compound & symmetry & system & method & remark & result \\
\hline
ordered Hf$_{0.5}$Zr$_{0.5}$O$_{2}$ & P2$_{1}$, No. 4 & Ba$_\text{Hf}$, chemically ordered alloy & r²SCAN with HSE06 band edges + a polaron self-interaction correction & a charge may not be stable; the host's gap may be too narrow; the carriers probably lie mostly on the host's atoms & transition level ε(0/-) measured from the VBM 1.48 eV; transition level ε(0/-) measured down from the CBM 4.23 eV; transition level ε(-/2-) measured from the VBM 1.56 eV; transition level ε(-/2-) measured down from the CBM 4.14 eV \\
3R-MoS2 & R3m & Bi on Mo's site & DFT-HSE06 & spin-orbit coupling matters here, and is left out; a charge may not be stable; this method missed its lab check & transition level ε(-/2-) measured from the VBM 1.08 eV; transition level ε(-/2-) measured down from the CBM 0.22 eV \\
low quartz (silica) & - & Na$_\text{i}$-C$_\text{O}$, ground-state structure at each charge state q & HSEsol & not checked against measurements & transition level ε(0/-) measured from the VBM 4.29 eV; pressure dependence of the (0/-1) level above E$_{V}$, d(E$_{T}$ − E$_{V}$)/dP 10 meV/GPa; d[E$_{C}$ − ε(0/-1)]/dP 94 meV/GPa \\
zircon-type ZrSiO$_{4}$ & - & Na$_\text{Si}$ & DFT-HSE06 & a charge may not be stable; the host's gap may be too narrow & transition level ε(3+/2+) measured from the VBM 1.07 eV; transition level ε(3+/2+) measured down from the CBM 5.39 eV; transition level ε(2+/+) measured from the VBM 1.25 eV; transition level ε(2+/+) measured down from the CBM 5.21 eV \\
hafnium oxide & Pca2$_{1}$, No. 29 & Ti$_\text{Hf}$-Si$_\text{Hf}$, ground-state structure at each charge state q & DFT-HSE06 & the spin is unsure; its two charges lie on unlike sites or axes; not checked against measurements & transition level ε(-/2-) measured from the VBM 5.11 eV; pressure dependence of the (-1/-2) level above E$_{V}$, d(E$_{T}$ − E$_{V}$)/dP 51 meV/GPa; d[E$_{C}$ − ε(-1/-2)]/dP -42 meV/GPa \\
magnesium aluminate spinel & - & W$_\text{Al}$ & G0W0@r²SCAN + r²SCAN relaxation energies & spin-orbit coupling matters here, and is left out; less sure for a partly filled d or f shell; an unsure finite-size correction; the host's gap may be too narrow; not converged with the cell's size; not checked against measurements & transition level ε(3+/2+) measured from the VBM 2.56 eV \\
ordered In$_{0.5}$Al$_{0.5}$P & P$\bar{4}$m2, No. 115 & Ta$_\text{In}$ & DFT-HSE06 & spin-orbit coupling matters here, and is left out; less sure for a partly filled d or f shell & transition level ε(2+/+) measured from the VBM 0.43 eV; transition level ε(2+/+) measured down from the CBM 1.84 eV; transition level ε(+/0) measured from the VBM 1.17 eV; transition level ε(+/0) measured down from the CBM 1.09 eV \\
4H-silicon carbide & - & Ti$_\text{Si}$-Cl$_\text{C}$, ground-state structure at each charge state q & DD-r²SCAN & the spin is unsure; not checked against measurements & transition level ε(2+/+) measured from the VBM 2.28 eV; pressure dependence of the (+2/+1) level above E$_{V}$, d(E$_{T}$ − E$_{V}$)/dP 9 meV/GPa; d[E$_{C}$ − ε(+2/+1)]/dP -6 meV/GPa \\